* Ni2AgCuIn2 [P3m1]: MACE-MPA-0 (machine-learned potential) compression modulus 111 GPa
* CrLa3O [Pm-3m, cubic]: MACE-MPA-0 (machine-learned potential) compression modulus 49 GPa
* SrNb2O6 [P-31m]: PBEsol compression modulus 101 GPa
* NiZn3O4 [Cmmm, orthorhombic]: rigid-ion Morse (force field) (remark: not the ground state) compression modulus 192 GPa
* ZnCd3TeSe3 [Cm, monoclinic]: PET-OMat-S (machine-learned potential) compression modulus 44 GPa
* Pb3GeSe4 [Pm, monoclinic]: r2SCAN+rVV10 compression modulus 25 GPa
* Al5TaTi4 [P4/mmm, tetragonal]: SevenNet-l3i5 (machine-learned potential) compression modulus 119 GPa
* BiSrLi [P4/nmm, tetragonal]: AM05 compression modulus 30 GPa
* Zn4Pt5W [P4/mmm, tetragonal]: PBEsol compression modulus 217 GPa
* Zn2Cd3TeSe4 [Cm, monoclinic]: Stillinger-Weber (force field) compression modulus 57 GPa
* CsRbV2N4 [F-43m]: r2SCAN compression modulus 116 GPa
* Pd2Ca6Ge [P-62m, hexagonal]: MACE-MPA-0 (machine-learned potential) compression modulus 35 GPa
* AlCuNi2 [Pmmm, orthorhombic]: PET-OMat-S (machine-learned potential) compression modulus 167 GPa
* Al2Co4ScZr [P4/mmm, tetragonal]: PBEsol compression modulus 157 GPa
* CdSbO3 [R3, rhombohedral]: r2SCAN compression modulus 122 GPa
* Mn3Fe2Co2 [R-3m]: MACE-MPA-0 (machine-learned potential) compression modulus 141 GPa
* LaMg3Ca2 [P4/mmm, tetragonal]: MACE-MPA-0 (machine-learned potential) compression modulus 28 GPa
* MgGa2Se2Te2 [P1]: MACE-MPA-0 (machine-learned potential) compression modulus 31 GPa
* ZnGa2SiAs4 [I-42m]: PBEsol compression modulus 72 GPa
* Al3AgPt4Y2 [P-4m2, tetragonal]: MACE-MPA-0 (machine-learned potential) compression modulus 108 GPa
* HgMg3Te3Se [R3m, rhombohedral]: HSE06 compression modulus 39 GPa
* InBa2Se4 [P2_1/m, monoclinic]: PET-OMAD-S (machine-learned potential) compression modulus 31 GPa
* Hf5Fe4Al [P4/mmm]: PET-OMat-S (machine-learned potential) compression modulus 143 GPa
* GaAuS2 [Cc, monoclinic]: PET-MAD-S 1.6+D3(BJ) (machine-learned potential) compression modulus 36 GPa
* Na2RbH3 [Immm, orthorhombic]: PBEsol compression modulus 18 GPa
* Cu9Ag [Cmmm, orthorhombic]: SevenNet-0 (machine-learned potential) compression modulus 135 GPa
* Ti3Nb2MoSi2 [C2]: PET-MAD-S 1.6 (machine-learned potential) compression modulus 147 GPa
* SnGeTe [P2_1/m, monoclinic]: rVV10 compression modulus 34 GPa
* Sn3MgO4 [C2/m, monoclinic]: MACE-MPA-0+D3(BJ) (machine-learned potential) compression modulus 40 GPa
* Al2Sc4As5Se [P1, triclinic]: MACE-MPA-0 (machine-learned potential) compression modulus 72 GPa
* CoRhMg2Sb2 [Ibam, orthorhombic]: MACE-MPA-0 (machine-learned potential) compression modulus 72 GPa
* CaSrAs2P4 [P1, triclinic]: HSE06 compression modulus 49 GPa